First-principles data

Q: What does GFN1-xTB (tight binding) give for Mo₃VS₈ in Pmm2 (biaxial ε_∥ = +0.5%, (010) plane) (remark: doubtful: it relaxed to a cell whose proportions differ from the given one's by over 8%)?
A: The calculated bandgap energy is 0.00 eV.

Task: estimate the PBEsol result for KCdSb in P4/nmm (+1.5% uniaxial strain along [110]) (remark: without LO-TO splitting).
Answer: top zone-centre optical mode 142 1/cm

Q: What does PBE+D3(BJ) give for Ti₂VSnSe₈ in P3̄m1?
A: The mass per unit volume is 5.772 g/cm3, the mean nearest-neighbour distance is 2.576 Å, the lattice constant a is 3.566 Å, the unit cell dimension c is 23.43 Å and the ⟨d_NN⟩ (Ti site, 6-fold coordination) is 2.560 Å.

Q: What does LDA give for Li₆CuZn in P6̄m2?
A: The electronic DOS in a window of about ±0.2 eV centered on the Fermi energy is 0.381 states/eV per atom.